compound	case	functional	remark	result
bare Mo(110)	reaction MoCl5 → MoCl4* + Cl* at a full inhibitor layer of 1,2,4-triazole (bound by triazole → C2H3N3*; 2.6 per nm²), less one molecule per cell,, 1.54 nm² cell	optB88-vdW//r²SCAN+rVV10	not checked against measurements	reaction energy from the separated reactants to the adsorbed products -6.70 eV
reaction Ta(C₂H₅)Cl₄* + H* → TaCl₄* + C₂H₆* on Al-terminated Al₃Ta(110)	-	r²SCAN+rVV10//rev-vdW-DF2	this method puts whole depositions too far uphill; the program warned about an electronic state	ΔrE for separately adsorbed species -1.39 eV
dried amorphous SiO2, with strained, exposed Si and 1.4 free OH per nm²	reaction Ru(tmm)(CO)3 → Ru(tmm)(CO)2* + CO (Ru(tmm)(CO)3 = tricarbonyl(trimethylenemethane)ruthenium) at a full inhibitor layer of aniline (bound by aniline → C6H6N* + H*; 1.4 per nm²), less one molecule per cell,, 1.45 nm² cell	r²SCAN+rVV10	not checked against measurements; one patch of a glass that a learned potential made; the slab has a lower form	reaction energy from the separated reactants to the adsorbed products 0.46 eV; ΔE, separated reactants → separated products 0.63 eV
bare Ru(0001)	reaction acetone → C3H5O* + H* (by C-H scission), 1.01 nm² cell	rev-vdW-DF2//r²SCAN+rVV10	not checked against measurements	reaction energy before product desorption, relative to the separated reactants, with the surface annealed -1.62 eV
Ti(CH₃)Cl₃* → Ti(CH₃)Cl₂* + Cl* on C49 TiSi₂(021) (Si-terminated, a < c < b setting)	-	RPBE//rev-vdW-DF2	this method puts whole depositions too far uphill; the surface itself rearranges	ΔrE for separately adsorbed species -0.46 eV
surface reaction CH₃CH₂C_ads → CH₃CHC_ads + H_ads on Al₃Sc(111), Al/Sc termination	-	RPBE//rev-vdW-DF2	not checked against measurements	ΔrE for separately adsorbed species -0.29 eV
OH-covered m-HfO₂(001) with 7.6 nm⁻² bridge-bonded OH	etch step *Hf + *OH + HCl(g) + H2O(g) → *Hf-Cl + H2O(g) + H2O(g) (HCl turning OH into H2O, with H2O as the proton's relay), 1.06 nm² cell	rev-vdW-DF2//r²SCAN+rVV10	not checked against measurements	E_rxn, isolated reactants to isolated products 0.20 eV; ΔE (separated reactants → separated products, best site) 0.08 eV; reaction energy to the adsorbed products, referenced to the separated reactants, excluding desorption -1.58 eV
O₂* dissociation to 2 O* on Cp/Rh(111) at 1.3 Cp/nm²	1.57 nm² cell	optB88-vdW//rev-vdW-DF2	not checked against measurements	ΔrE for separately adsorbed species -2.59 eV
surface step Al(CH₃)* + H* → Al* + CH₄* on the Al/Rh-terminated RhAl(110) surface	-	r²SCAN+rVV10//rev-vdW-DF2	this method puts whole depositions too far uphill	ΔrE for separately adsorbed species 0.91 eV
elementary step Ni(C₂H₅)Cl* + H* → NiCl* + C₂H₆* on Al/Ni-terminated NiAl(110)	-	r²SCAN+rVV10//rev-vdW-DF2	this method puts whole depositions too far uphill	ΔrE for separately adsorbed species 0.04 eV
Ir(111) with 1.0 Cl per nm² on its terrace	etch step *IrCl3 + *Cl → IrCl4(g) (the Ir is an adatom, and takes Cl from the terrace), 1.02 nm² cell	r²SCAN+rVV10	not checked against measurements; the open-shell product is less sure	energy change of reaction through to fully separated products 5.09 eV; E_des(product) 5.18 eV
CHCHCCHCH(ads) → CHCHCCH(ads) + CH(ads) on Cu(111)	-	r²SCAN+rVV10//rev-vdW-DF2	not checked against measurements	ΔrE for separately adsorbed species 1.46 eV
Al(C₂H₅)₂Cl* → Al(C₂H₅)Cl* + C₂H₅* on Al-terminated γ-TiAl(110)	-	RPBE//rev-vdW-DF2	this method puts whole depositions too far uphill	ΔrE for separately adsorbed species -0.21 eV
the reaction CH3NCC(CH2)O* → CH3NC* + CH2CO* on Ni-terminated δ-Ni2Si(100) (axes b < a < c)	-	rev-vdW-DF2	not checked against measurements	ΔrE for separately adsorbed species 0.20 eV
bare W(110) slab	reaction Mo(cht)(CO)3 → Mo(cht)(CO)2* + CO* (Mo(cht)(CO)3 = tricarbonyl(cycloheptatriene)molybdenum) at a full inhibitor layer of acetylacetone (enol) (bound by Hacac → C5H7O2* + ½ H2; 2.7 per nm²), 1.48 nm² cell	r²SCAN+rVV10	not checked against measurements; other bonds change too	reaction energy from the separated reactants to the adsorbed products -0.70 eV
dissociation of adsorbed AlCl2F into adsorbed AlClF and Cl on the Al/Ir-terminated IrAl(110) surface	-	rev-vdW-DF2	this method puts whole depositions too far uphill	ΔrE for separately adsorbed species 0.03 eV
the reaction H2O* + I* → HI* + OH* on Si-terminated tetragonal MoSi2(112)	-	r²SCAN+rVV10//rev-vdW-DF2	not checked against measurements	ΔrE for separately adsorbed species 0.44 eV
H-precovered 4H-SiC(0001) surface with bilayer steps, bare only where the reaction needs open sites	reaction SiH2(g) → SiH2* (addition to dangling bonds; one Si atom bonds to the bare site) at a bare C atom at a step's edge, a neighbouring C bears H, 2.62 nm² cell	HSE06-D3(BJ)//r²SCAN+rVV10	not checked against measurements; a structure isn't fully relaxed	reaction energy ΔE, separated reactants → product -3.37 eV
CH₃N(CH₃)NH(a) → N(CH₃)₂(a) + NH(a), TiN(100), N/Ti termination	-	RPBE//rev-vdW-DF2	not checked against measurements	ΔrE for separately adsorbed species -0.79 eV
β-Si₃N₄(0001) surface terminated with 6.0 OH nm⁻² and 6.0 NH nm⁻²	reaction O-H* + HfCp(NMe2)3 → O-Hf(NMe2)3* + CpH (HfCp(NMe2)3 = (cyclopentadienyl)tris(dimethylamido)hafnium), 1.50 nm² cell	ωB97M-V//r²SCAN+rVV10	not checked against measurements; the slab has a lower form	ΔE, separated reactants → separated products -0.72 eV
2×1-reconstructed Si(100) with both atoms of each dimer terminated by one H apiece	reaction Si-H* + MoO2Cl2 → Si-MoO2Cl* + HCl (with one of its O inserted into a bond of the surface), 1.18 nm² cell	r²SCAN+rVV10	not checked against measurements; a structure isn't fully relaxed; other bonds change too	ΔE, separated reactants → separated products 0.76 eV; energy of desorption of the volatile product 0.55 eV
otherwise unpassivated GaAs(110) surface	reaction H* + H* → H2(g) (recombinative desorption) at two top atoms that surface each other across a trough (Ga-H and As-H), 1.35 nm² cell	r²SCAN+rVV10	not checked against measurements	net reaction energy to the desorbed, separated products -0.20 eV; reaction energy with products still adsorbed -0.28 eV; energy required to desorb the gaseous product 0.08 eV
the reaction CHCHC* → CHC* + CH* on Si-terminated PtSi(011) (axes b < a < c)	-	RPBE//rev-vdW-DF2	not checked against measurements; the surface itself rearranges	ΔrE for separately adsorbed species 0.49 eV
otherwise H-covered Si(001)-2×1, with its top layer of Ge	reaction C2H5* → H* + C2H4(g) (β-hydride elimination; the group's β H atom goes to the Ge atom that bore the alkyl) at the two atoms of one dimer (Ge-C2H5 and Ge-H), 2.36 nm² cell	RPBE//r²SCAN+rVV10	not checked against measurements	net reaction energy to the desorbed, separated products 0.93 eV
SiHCH₃(ads) → CH₃(ads) + SiH(ads) on Co(0001)	-	r²SCAN+rVV10//rev-vdW-DF2	not checked against measurements	ΔrE for separately adsorbed species 0.47 eV
dissociation of adsorbed SiCl2CH3 into adsorbed SiClCH3 and Cl on the Co/Si-terminated CoSi(100) surface	-	optB88-vdW//rev-vdW-DF2	not checked against measurements	ΔrE for separately adsorbed species 0.17 eV
RuCl₂(CO)₃* dissociation to RuCl₂(CO)₂* + CO* on RuAl(100)-Al	-	RPBE//rev-vdW-DF2	this method puts whole depositions too far uphill	ΔrE for separately adsorbed species 0.10 eV